Calculated properties

formula, space group, system, theory, result
OsO₂ (osmium(IV) oxide), #62, -, DFT (r2SCAN), net magnetization 0.00 μB per atom
FeNiAs2, P21/m, -, DFT (r2SCAN), largest atomic magnetic moment 2.19 Bohr magnetons; saturation magnetization 0.00 T; Fermi-level spin polarization magnitude 0.0 %; FM stabilisation energy against the most favourable competing order -61 meV per magnetic atom
BaLu₂S₄, #62, -, r²SCANh, net magnetization 0.00 μB per atom
IrVO₄, #113, -, DFT (r2SCAN), volume 10.2 Å³ per atom
CaBeSiO₄, #82, -, hybrid DFT (HSE06), calculated electronic band gap 7.30 eV
La₂MgAl₃, #194, -, DFT (r2SCAN), volumetric mass density 4.49 g/cm³; energy above the convex hull of competing phases -2 meV atom⁻¹; crystal binding energy relative to isolated atoms 3.84 eV atom⁻¹; electronic density of states at the Fermi level N(E_F) 0.47 per eV per atom
Ce₂FeRu₃, #166, -, DFT (r2SCAN), volumetric mass density 10.11 g/cm³; energy above the convex hull of competing phases 58 meV atom⁻¹; crystal binding energy relative to isolated atoms 5.53 eV atom⁻¹; electronic density of states at the Fermi level N(E_F) 0.82 per eV per atom
elpasolite Rb2NaYF6, Fm-3m, -, DFT (r2SCAN), net magnetization 0.00 μB per atom
LiFeSe2, Pna21, -, r²SCAN+rVV10, net magnetization 0.00 μB per atom
LaNiPdP2, I-4m2, no spin, DFT (r2SCAN), shear elastic modulus 59 GPa; modulus of elasticity 154 GPa
CuZr₄Se₈, #216, -, DFT-PBE, volumetric mass density 5.43 g/cm³; energy above the convex hull of competing phases 27 meV atom⁻¹; crystal binding energy relative to isolated atoms 5.02 eV atom⁻¹; electronic density of states at the Fermi level N(E_F) 0.33 per eV per atom
KCaScS₃, #11, -, r²SCAN+rVV10, calculated electronic band gap 1.21 eV